Calculated properties

We ran r2SCAN meta-GGA on monoclinic PbRb2S4Th [P2/m] and found that its unit-cell parameter a is 7.446 angstrom, its b-axis length is 4.276 angstrom and its c lattice constant is 8.002 angstrom.